Computed values

La6AlSn [P4/mmm] by DFT (PBE) (remark: without LO-TO splitting) → highest Γ-point phonon frequency 168 1/cm
ZrSnSe4 [Imma] by MACE-MPA-0 (machine-learned potential) (remark: without LO-TO splitting) → highest Γ-point phonon frequency 193 1/cm
tetragonal Cu2GeTe4Zn [I-42m], [001] axis strained uniaxially by +1.5% by PET-OMat-S (machine-learned potential) (remark: without LO-TO splitting) → highest Γ-point phonon frequency 212 1/cm
cubic perovskite CdF3K by BLYP (remark: without LO-TO splitting) → highest Γ-point phonon frequency 410 1/cm
orthorhombic Ge3Mo2Si5Ta2 [Amm2] by MACE-MPA-0 (machine-learned potential) (remark: without LO-TO splitting) → highest Γ-point phonon frequency 350 1/cm
CrB-type SiYb [Cmcm] by DFT (PBEsol) (remark: without LO-TO splitting) → highest Γ-point phonon frequency 377 1/cm
rhombohedral Ge4Se3SnTe2 [R3m] by PET-OMAD-S (machine-learned potential) (remark: without LO-TO splitting) → highest Γ-point phonon frequency 189 1/cm
rhombohedral AlNi intermetallic [R-3m], (0001) biaxial strain, ε∥ = +4.5%, ε⊥ = 0 by DFT (PBEsol) (remark: without LO-TO splitting) → highest Γ-point phonon frequency 313 1/cm